Simulation summary

| compound | space group | system | method | result |
|---|---|---|---|---|
| Y₂Co₃Ge | P6₃/mmc | - | r2SCAN | occupation n_4p per Ge atom 3.3; mean energy of the filled germanium 4p states measured from the Fermi level -3.22 eV |
| BaAu₂Zn₂ | I4/mmm | - | r2SCAN | position of the reflectivity dip 500 nm; reflectivity at the bottom of the spectral dip 61 % |
| barium aluminum sulfide | P4/nbm | - | r2SCAN+rVV10 | electron DOS mass m_de 0.67 m0; CB effective density of states at 300 K 1.4e+19 cm^-3; energy difference between the first and second conduction bands 0.09 eV; hole mass 1.5 m0; DOS effective mass m*_DOS (holes) 3.9 m0; N_v at 300 K 2e+20 cm^-3 |
| Mg₄Ag₃Zn₂ | C2/m | - | r2SCAN | imaginary part of the interband dielectric function at 0.5 eV 82; imaginary part of the interband dielectric function at 0.75 eV 32; imaginary part of the interband dielectric function at 1 eV 20; imaginary part of the interband dielectric function at 1.25 eV 19; imaginary part of the interband dielectric function at 1.5 eV 28; imaginary part of the interband dielectric function at 2 eV 20 |
| CdPtF6 | R-3 | - | r2SCAN | splitting of the top two valence bands 0.00 eV |
| germanium oxide | C2/m | - | r2SCAN | average Bader volume per Ge atom 6.1 Å3; average Bader volume per O atom 11.6 Å3 |
| CaPdPtSi₂ | I-4m2 | - | r2SCAN | unscreened free-carrier plasma energy ħω_p 5.22 eV; lowest-energy plasmon 16.25 eV; −Re(ε)/Im(ε) at a wavelength of 633 nm 0.71; solar absorptance at zero transmittance 36 %; visible light transmission (VLT) through a 10 nm film 45 %; width of the photon-energy range with hyperbolic dispersion 0.00 eV |
| Sc2Ir5GeSi2 | P4/mbm | - | r2SCAN | Sc 3d projected DOS at the Fermi level (states/eV per Sc atom) 0.29; Ir 5d projected DOS at the Fermi level (states/eV per Ir atom) 0.24; Ge 4s projected DOS at the Fermi level (states/eV per Ge atom) 0.066; Ge 4p projected DOS at the Fermi level (states/eV per Ge atom) 0.16; Si 3p projected DOS at the Fermi level (states/eV per Si atom) 0.12 |
| Ca2Ni3ZnGe4 | P-4m2 | - | r2SCAN | imaginary part of the interband dielectric function at 3 eV 7.6; imaginary part of the interband dielectric function at 5 eV 7.8 |
| Ba₃Zn₄Ga₂ | C2/m | - | r2SCAN | imaginary part of the interband dielectric function at 0.5 eV 76; imaginary part of the interband dielectric function at 0.75 eV 38; imaginary part of the interband dielectric function at 1 eV 30; imaginary part of the interband dielectric function at 1.25 eV 25; imaginary part of the interband dielectric function at 1.5 eV 17; imaginary part of the interband dielectric function at 2 eV 7.5 |
| Ru₃Rh | Pmm2 | 99Ru Mössbauer spectrum | r2SCAN | site-averaged isomer shift δ_IS (rel. to Ru metal) 0.00 mm/s |
| Na₂Al₂SnO₆ | P-31m | - | r2SCAN | hole effective mass in the ab plane 12 m0; hole eff. mass (c direction) 2.8 m0 |